First-principles data

* GaRuMg (I4mm), (110) facet, 6.7-Å-thick slab: MS1 DOS near EF (about ±0.2 eV) 0.555 states/eV per atom
* Ti4CN3 (P2/c), (010) facet, 12.0-Å-thick slab: r2SCAN DOS near EF (about ±0.2 eV) 0.385 states/eV per atom
* SnTiS3Se (Cm), isolated sheet, 2-layer: LDA DOS near EF (about ±0.2 eV) 0.289 states/eV per atom
* β-cobalt metal, (110) facet, 8.6-Å-thick slab: PBEsol DOS near EF (about ±0.2 eV) 1.127 states/eV per atom, spin polarisation near the Fermi level -72.30 %, largest atomic spin magnetic moment 1.813 μB
* Bi2ZnO6 (P-31m): PBEsol DOS near EF (about ±0.2 eV) 0.361 states/eV per atom, modulus of rigidity (Hill average) 36.69 GPa, VRH-averaged elastic modulus E 99.57 GPa, C11 213.7 GPa, C12 130.7 GPa, C13 75.23 GPa
* InAu5Pd6 (Immm), (001) facet, 18.7-Å-thick slab: r2SCAN+SOC (remark: doubtful) DOS near EF (about ±0.2 eV) 0.432 states/eV per atom
* Pd2Nb (I4/mmm), (110) facet, 11.8-Å-thick slab: SCAN+rVV10 DOS near EF (about ±0.2 eV) 0.612 states/eV per atom
* SnInY4C2 (P-6m2), (11-20) facet, 8.9-Å-thick slab: PBEsol (remark: doubtful) DOS near EF (about ±0.2 eV) 0.580 states/eV per atom